{"compound": "Mn₃SnC", "space_group": "No. 221", "system": "ε_biax = +1% in the (001) plane", "method": "PBEsol", "total magnetic moment per atom [Bohr magnetons per atom]": 0.68, "experiment": "unstrained Mn3SnC (perovskite, Pm-3m): saturation moment per atom = 0.42 μB (ferromagnetic, per Mn atom)"}
{"compound": "K₂NaV₆O₁₃", "space_group": "No. 12", "method": "r²SCAN", "total magnetic moment per atom [Bohr magnetons per atom]": 0.00}
{"compound": "RbAgVF₆", "space_group": "No. 74", "method": "r²SCAN", "total magnetic moment per atom [Bohr magnetons per atom]": 0.11}
{"compound": "PdFe", "space_group": "No. 221", "method": "PW91", "remark": "not the ground state", "total magnetic moment per atom [Bohr magnetons per atom]": 1.66, "experiment": "PdFe (disordered fcc, Fm-3m): saturation moment per atom = 1.5 μB (298 K, atomically disordered)"}
{"compound": "MoNi₂Sn", "space_group": "No. 225", "system": "ε_biax = +0.5% in the (001) plane", "method": "PBEsol", "total magnetic moment per atom [Bohr magnetons per atom]": 0.26}
{"compound": "Fe₂CoNiB₂", "space_group": "No. 42", "system": "ε_biax = +1.5% in the (001) plane", "method": "revPBE", "total magnetic moment per atom [Bohr magnetons per atom]": 0.80}
{"compound": "Ba₃MnGe₅O₁₄", "space_group": "No. 150", "method": "PBE+U", "total magnetic moment per atom [Bohr magnetons per atom]": 0.22}
{"compound": "Bi₃Fe₂AlO₉", "space_group": "No. 65", "method": "PBEsol", "total magnetic moment per atom [Bohr magnetons per atom]": 0.40}
{"compound": "Nb₃VO₈", "space_group": "No. 65", "system": "ε_[001] = +2.4%, uniaxial", "method": "HSE06", "total magnetic moment per atom [Bohr magnetons per atom]": 0.33}
{"compound": "Bi₃Fe₃S₈", "space_group": "No. 166", "method": "r²SCAN+rVV10", "total magnetic moment per atom [Bohr magnetons per atom]": 0.93}
{"compound": "Fe₇Ni", "space_group": "No. 229", "method": "PBE", "total magnetic moment per atom [Bohr magnetons per atom]": 2.25}
{"compound": "ZrMn₆Ga₆", "space_group": "No. 71", "method": "PBE", "total magnetic moment per atom [Bohr magnetons per atom]": 0.69}